Crystal; Space group; Theory; Result
PtS; P42/mmc; r²SCAN; "rms displacement along one axis at 298 K (Pt) 0.075 Å; rms displacement along one axis at 298 K (S) 0.074 Å"
CsHSO4; P21/c; r²SCAN; "rms displacement along one axis at 298 K (Cs) 0.163 Å; rms displacement along one axis at 298 K (H) 0.198 Å; rms displacement along one axis at 298 K (S) 0.145 Å; rms displacement along one axis at 298 K (O) 0.192 Å"
HfAu; P4/nmm; r²SCAN; "rms displacement along one axis at 298 K (Hf) 0.065 Å; rms displacement along one axis at 298 K (Au) 0.076 Å"
ordered Ba₀.₅Sr₀.₅TiN₂; P4mm; r²SCAN; "rms displacement along one axis at 298 K (Ba) 0.081 Å; rms displacement along one axis at 298 K (Sr) 0.092 Å; rms displacement along one axis at 298 K (Ti) 0.062 Å; rms displacement along one axis at 298 K (N) 0.085 Å"
calcium magnesium selenide Ca₅MgSe₆; C2/m; r2SCAN+rVV10; "rms displacement along one axis at 298 K (Ca) 0.095 Å; rms displacement along one axis at 298 K (Mg) 0.120 Å; rms displacement along one axis at 298 K (Se) 0.091 Å"
NiBi2; C2/m; r2SCAN+rVV10; "rms displacement along one axis at 298 K (Ni) 0.107 Å; rms displacement along one axis at 298 K (Bi) 0.106 Å"
indium aluminum nitride InAl₂N₃; Cc; r²SCAN; "rms displacement along one axis at 298 K (In) 0.063 Å; rms displacement along one axis at 298 K (Al) 0.059 Å; rms displacement along one axis at 298 K (N) 0.064 Å"
ordered BaHf₀.₇₅Ti₀.₂₅O₃; Amm2; r²SCAN; "rms displacement along one axis at 298 K (Ba) 0.078 Å; rms displacement along one axis at 298 K (Hf) 0.052 Å; rms displacement along one axis at 298 K (Ti) 0.066 Å; rms displacement along one axis at 298 K (O) 0.088 Å"